Simulation summary

formula  method  shortest bond from adsorbate C to surface Ru [Å]  longest C-C bond length within the adsorbate [Å]
CH3C(CH)CHC(C)CH2/Ru(10-15) adsorption system  rev-vdW-DF2  2.02  1.50